Simulation summary

Within r²SCAN+rVV10//rev-vdW-DF2, the reaction H2* + Cl* → HCl* + H* on Al-terminated γ-TiAl(110) (remark: not checked against measurements; the slab's lower magnetic state isn't used) is found to have a reaction energy (each species adsorbed separately) of 0.51 eV.
Within r²SCAN+rVV10, the etch step *NH + HBr(g) → Br (on 1 Ga) + *NH-H (HBr splitting its H-Br bond; once the site has reacted with 1 HBr) on bare GaN(10-10) (0.99 nm² cell) (remark: charges from the smooth valence density) is found to have a Bader charge of the reacting Ga atom at the transition state of 1.64 e, a Bader charge of the reacting N atom at the transition state of -1.54 e, a Bader charge of the reacting Br atom at the transition state of -0.32 e and a Bader charge of the reacting H atom at the transition state of 0.30 e.
Within RPBE//r²SCAN+rVV10, the reaction Al(OH)2* + F* → Al vacancy + AlF(OH)2(g) at a top Al atom (originally bonded to 3 O and 3 F) on fluorinated α-Al2O3(0001), with 15.3 F per nm² (1.37 nm² cell) (remark: not checked against measurements) is found to have a desorption energy of the etch product of 2.56 eV.
Within r²SCAN+rVV10, a self-standing CeO$_2$(100) film of 3 cationic layers derived from the bulk Fm-3m fluorite structure (uncovered surfaces) (remark: not checked against measurements) is found to have a mean bond length in cation layer 1 (counted from the surface, mean of both faces) of 2.227 Å and a mean bond length in cation layer 2 (counted from the surface, mean of both faces) of 2.305 Å.
Within PBEsol, randomly placed Al atoms on Ru sites in ruthenium aluminide in No. 221 (c = 2.8/100 per lattice site, or 6% relative to Ru sites only) is found to have a root-mean-square displacement of the atoms from their lattice sites of 0.09 Å and a largest principal strain against the perfect crystal at equal volume (in any cell, uncertain by up to 2 points) of 0.4 %.
Within r²SCAN-D4//ωB97X-D3(BJ), the gas-phase dissociative electron attachment e⁻ + dmbd → CH3C(CH2)C(CH)CH3⁻ + H (parent molecule: 2,3-dimethyl-1,3-butadiene) (remark: not checked against measurements) is found to have a thermochemical threshold energy at 0 K of 3.66 eV.
gaseous MoH2(CH2CHCH2)Cp(CO) was studied in ωB97X-D3(BJ), where its dipole moment equals 3.31 D.
F on O's site next to F on O's site in monoclinic HfO2 in P21/c (charge -1, spin 1/2, on the O site with 3 Hf at a mean 2.08 Å and the O site with 3 Hf at a mean 2.08 Å, about C1 symmetry, nucleus: Hf with 6 O at 2.03 to 2.34 Å, 3.08 Å from the atom with the most spin) was studied in PBEsol on HSE06 geometries, where its net spin on the atom (in its Voronoi cell) equals 0.151 electrons.
Within r²SCAN on r²SCAN+rVV10 geometries, the reaction Si-O + NH3 → Si-NH2 + H-O of one molecule with one Si-O bond in amorphous SiOₓ with x = 1.75 (modelled as Si40O70) (at one 1.63 Å bond picked for a low transition state, with the attacked Si bonded to 4 O, and the leaving O to 2 Si at an angle of 140° to the bond) (remark: barely checked against measurements; the glass is a bond-switching model; probably about 0.2 eV too low, to judge by coupled cluster on molecules) is found to have a transition-state energy (relative to the free gas and the empty glass) of 0.64 eV and an activation barrier (from the molecule's lowest state beside the bond) of 1.04 eV.
a single Mo adatom at a close-packed step on Mo(110) with In in every other edge site was studied in transition-state theory on RPBE with r²SCAN+rVV10's prefactor (remark: the same calculation in r2SCAN+rVV10 missed its lab check on barriers; the adatom is metastable, as it's lower once it enters or rearranges the surface; the added element's arrangement is assumed), where its rate per path of hopping on the terrace (25 °C) equals 570 s⁻¹, its rate per path of hopping on the terrace (100 °C) equals 46000 s⁻¹, its rate per path of hopping on the terrace (250 °C) equals 7e+06 s⁻¹ and its rate per path of hopping on the terrace (400 °C) equals 1.1e+08 s⁻¹.
The etch step (*N)2(*NH)SiF + CHF3(g) → (*N)2SiF2···*NH(CHF2) (CHF3 adding across the Si-N back bond (to *NH)) on β-Si3N4(0001) with 6.0 F and 6.0 NH per nm² (1.50 nm² cell) was studied in rev-vdW-DF2//r²SCAN+rVV10 (remark: not checked against measurements), where its adsorption energy before reaction (negative if bound) equals -0.23 eV, its reaction energy (from the separated reactants to the product) equals 2.92 eV and its reaction energy (from the separated reactants to the product, at the best site found) equals 1.79 eV.
a fully strained (unrelaxed in-plane) epitaxial Ir layer on Pd(100) was studied in rev-vdW-DF2 (remark: the same calculation in r2SCAN+rVV10 missed its lab check on wetting), where its energy per atom to add monolayer 1 from the unstrained bulk metal (negative if it wets) equals 0.89 eV, its energy per atom to add monolayer 2 from the unstrained bulk metal equals -0.16 eV, its energy per atom to add monolayer 3 from the unstrained bulk metal equals 0.02 eV, its change in surface energy from the first monolayer, against the bulk metal equals 1.85 J/m², its binding energy per atom of the first monolayer against free atoms (positive if bound) equals 6.82 eV and its energy per atom to bury the first monolayer under the substrate's top layer equals -0.57 eV.
a near-interface Ga dangling bond backed by three N, Al$_2$SiO$_5$ on GaN(0001) (0.9 Å into the GaN from interface 1, the Ga face, (0001), of GaN against Al2SiO5, total charge 0, reaction: Ga• + H2 → Ga-H + H) was studied in RPBE + transition-state theory with a kT/h prefactor (remark: one path at one site in one model; the released atom ends up bonded, not free; not checked against measurements), where its log10 of the zero-point-corrected forward rate per second (at 125 °C) equals 6.5 and its log10 of the zero-point-corrected forward rate per second (at 400 °C) equals 9.3.
Within r²SCAN-D4//ωB97X-D3(BJ), the gas-phase dissociation AlMeI → AlMe + I (remark: not checked against measurements) is found to have a bond dissociation energy at 0 K of 2.50 eV.
The reaction [C6H5S]* + HfCl4 → Cl* + [C6H5S]HfCl3 at a full inhibitor layer of benzenethiol (bound by PhSH → C6H5S* + ½ H2; 5.4 per nm²), less one molecule per cell, on clean copper (111) surface (simulation cell cross-section 1.48 nm²) was studied in optB88-vdW//r²SCAN+rVV10 (remark: not checked against measurements; from a constrained structure, not a true saddle; the products lie above the transition state; the top may be a constrained point on the way into the layer), where its transition-state energy (relative to the separated reactants) equals 0.69 eV.
Within HSE06-D3(BJ)//r²SCAN+rVV10, benzaldehyde adsorbed on amorphous SiO2 with 4.1 OH per nm² (1.45 nm² cell) (remark: not checked against measurements; one patch of a glass that a learned potential made; the slab has a lower form) is found to have a molecular adsorption energy (negative if bound) of -1.42 eV.
Within LAK ΔSCF on r²SCAN geometries, an In atom (with a share of the trapped electrons; neighbours O at 2.15, 2.15, 2.22 and 2.30 Å; nearest metal In at 2.98 Å; 1.91 Å from the defect) at an O vacancy (charge 0; the missing O was bonded to 4 In; nearest metals In at 1.7 Å, In at 1.9 Å, In at 2.4 Å, In at 2.7 Å and In at 3.5 Å) in amorphous In-Ga-Zn-O (In:Ga:Zn = 4:1:1) (remark: not checked against measurements; a learned potential made the glass) is found to have a core-level In 3d binding-energy shift (relative to its element's mean in the defect-free film) of -0.26 eV.
Within r²SCAN, an O atom (bonded to 1 In and 2 Ga; 3.45 Å from the defect) at an O vacancy holding one H (charge +1; as H on metal; the missing O was bonded to 2 In, 1 Ga and 1 Zn; nearest metals Ga at 1.8 Å, In at 2.2 Å, In at 2.6 Å, Zn at 3.6 Å and Zn at 3.7 Å) in amorphous InGaZnO4 of low density (5.53 g/cm³) (remark: such values missed their lab check; a learned potential made the glass; includes a lasting rearrangement of the glass) is found to have a quadrupole coupling C_Q of ¹⁷O of 4.57 MHz and a field-gradient asymmetry η of 0.54.
the gas-phase abstraction SiH2Cl2 + CH3 → SiH2Cl + CH3Cl was studied in CCSD(T)//ωB97X-D3(BJ), where its reaction enthalpy at 298 K equals 115.1 kJ/mol.
Within HSE06-D3(BJ)//r²SCAN+rVV10, the etch reaction YF3(s) + 3 CH4(g) → Y(CH3)3(g) + 3 HF(g) of bulk YF3 in Pnma (remark: only r2SCAN+rVV10 has a lab check's verdict) is found to have an overall reaction energy per atom removed of 12.46 eV.
the gas-phase reaction MnCp(CO)2(SMe2) → MnCp(CO)2 + Me2S was studied in PBE0-D3(BJ), where its Mn-S distance to the leaving ligand in the reactant equals 2.244 Å, its total Wiberg-Mayer bond order to the leaving ligand equals 0.50, its relaxed force constant of the bond that breaks equals 139 N/m, its Bader charge on the leaving ligand in the reactant equals 0.11 e and its electronic dissociation energy to unrelaxed fragments equals 177 kJ/mol.
zirconium substituted on the hafnium site at the 180° domain wall on (110) in ferroelectric Pca2_1 Hf$_{0.5}$Zr$_{0.5}$O$_2$ (with the tetragonal pattern reversed and the polar layers in register, cations ordered in planes that alternate along c, charge 0, defect at (0, 0, 0) of the non-polar parent's cell, one defect per 74 Å² of wall, wall moving with oxygen crossing the cation plane) was studied in r²SCAN+rVV10 (remark: not checked against measurements; depends on the cell's width), where its barrier for the wall to step through the defect (easier direction) equals 0.202 eV, its barrier for the wall to step through the defect (harder direction) equals 0.203 eV, its highest overall climb for the wall to pass the defect (easier direction) equals 0.247 eV, its highest overall climb for the wall to pass the defect (harder direction) equals 0.247 eV and its barrier for the same area of wall without the defect equals 0.245 eV.
rocksalt-structured GaN with substitutional Sc at a cation fraction of 25% (no applied stress, one SQS realization with cell contents Ga$_{36}$Sc$_{12}$N$_{48}$) was studied in r²SCAN+rVV10, where its volume per cation site equals 19.72 Å³.
Within r²SCAN + SOC, Zr3NiO in Cmcm (r2SCAN structure, axes a < c < b) is found to have a product ρλ of resistivity and mean free path (constant mean free path, along a) of 12.3 ×10⁻¹⁶ Ω m², a product ρλ of resistivity and mean free path (constant mean free path, along b) of 19.5 ×10⁻¹⁶ Ω m², a product ρλ of resistivity and mean free path (constant mean free path, along c) of 17.8 ×10⁻¹⁶ Ω m² and a product ρλ of resistivity and mean free path (constant mean free path, from the conductivity's mean over directions) of 15.9 ×10⁻¹⁶ Ω m².